Calculated properties

PBEsol ΔSCF on r²SCAN+rVV10 geometries predicts that a C atom (bonded to H, O and 2 C; C-O 1.43 Å, C-C 1.52 Å; one of 3 alike) of intact adsorbed Ti(OiPr)4 on hydroxylated α-Al2O3(0001), with 15.3 bridging OH per nm² (coverage 0.73 per nm²) (remark: not checked against measurements) has a core-level C 1s binding-energy shift (relative to C bonded to H, O and 2 C in gaseous Ti(OiPr)4) of -0.72 eV.